crystal	space group	functional	remark	energy of mixing from CsKPdCl4 and CsKPdI4 in the Pmmm structure [meV/atom]
CsKPdI2Cl2	P2/m	WC	doubtful: it includes the strain energy of another functional's geometry	4.380